First-principles data

[PET-OMat-S (machine-learned potential)] monoclinic NiCoSe4 in P2/m, #10, (110) facet, d_slab = 5.8 Å: surface formation energy = 0.27 J m⁻²
[GGA-PBEsol] MnFe2Co2 in Immm (remark: doubtful): magnetic moment per atom = 0.81 μB/atom
[GGA-PBE] zinc blende AlN, (110) facet, d_slab = 6.2 Å: ionization potential (IP) = 5.72 eV [experiment: AlN (P63mc): ionisation energy = 9.5 eV (air-exposed epitaxial film, unchanged after sputter and anneal, synchrotron ARUPS)]
[GGA-PBE] trigonal Cd2SeTe in P3m1, #156, neutral vacant cadmium site (VCd) (site 2 of 6), 36-atom simulation cell (remark: doubtful): total spin magnetic moment of the cell = 0.240 μ_B, max. atomic spin moment m_s = 0.039 μ_B
[GGA-PBE] tetragonal Al2Ru2LaB in P4/mmm, #123, boron-site carbon (CB), 12.5% C doping: electronic density of states near the Fermi level (within about 0.4 eV) = 0.409 states/eV per atom
[PBEsol0] rhombohedral SnTiSi8C10 in R3m, #160 (remark: doubtful: it includes the strain energy of another functional's geometry): energy relative to the composition-weighted average of SnSi4C5 and TiSi4C5 in their R3m forms = 5.537 meV per atom
[GGA-PBEsol] GeSi5 in P3m1, neutral Si vacancy (site 7 of 10), 36-atom cell (remark: doubtful): total spin magnetic moment of the cell = 0.222 μ_B, max. atomic spin moment m_s = 0.035 μ_B
[PET-OMAD-S (machine-learned potential)] tetragonal Zn6S5Se in P-4m2, #115: E_form = -0.80 eV atom⁻¹
[mBJ] willemite-II Si3N4, neutral lithium interstitial defect (Li_i), 28-atom simulation cell: computed largest eigenvalue gap in the neighborhood of the Fermi level = 4.893 eV, computed energy gap between occupied and unoccupied states = 0.000 eV [experiment: undoped Si3N4 (c (cubic), Fd-3m): band gap = 4.8 eV]
[GGA-PBEsol] tetragonal CoFeMn in I4mm, #107, (100) facet, d_slab = 7.0 Å: magnetic moment per atom = 2.22 μB/atom
[GGA-PBEsol] Ge-I: unit-cell parameter a = 5.676 Å, mass density = 5.276 g/cm³, average nearest-neighbor distance = 2.458 Å, average distance d_avg from Ge to the 4 nearest atoms = 2.458 Å [experiment: a = 5.658 Å (diamond, table headed low temperature), density = 5.33 g/cm³ (300 K)]
[r2SCAN+rVV10] trigonal Ga3Pt2 in P-3m1, #164, platinum-site copper (CuPt), on 1 of 12 sublattice sites (remark: doubtful): substitutional energy = 1.38 eV